Calculated properties

Crystal	Case	Theory	Remark	Ground-state IAO charge of Si [e]
HfO2/SiO2 dielectric stack on the (001) surface of Si0.75Ge0.25 constrained in plane to the Si lattice constant	Si atom (bonded to 2 H at 1.48 to 1.50 Å, 1 O at 1.65 Å and 1 Ge at 2.38 Å; bonded to the added H; 0.3 Å into the amorphous SiO2 from the Si0.75Ge0.25/SiO2 interface at the channel's lower face) at interstitial H (charge -1; 1.3 Å into the amorphous SiO2 from the Si0.75Ge0.25/SiO2 interface at the channel's lower face) in a stack	HSE	one small model of the interface; the alloy is an ordered stand-in	0.76
amorphous SiO2 on β-Ga2O3(-201)	Si atom (bonded to 4 O at 1.61 to 1.73 Å; 2.9 Å from the defect's centre; 0.3 Å into the amorphous SiO2 from the interface) at an O vacancy (charge +2; 1.3 Å into the amorphous SiO2 from the interface) in a stack	HSE	one small model of the interface; includes a wider rearrangement of the stack; atoms move off their sites	1.81
SiO2 on the polar faces of 4H-SiC	Si atom (bonded to 3 C at 1.85 to 1.87 Å and 1 Si at 2.25 Å; bonded to the added Si; 1.4 Å into the 4H-SiC from the interface at the C face (000-1) of 4H-SiC) at Si on C's site (charge +1; spin moment 1 μB; 0.4 Å into the 4H-SiC from the interface at the C face (000-1) of 4H-SiC) in a stack	HSE	one small model of the interface	0.88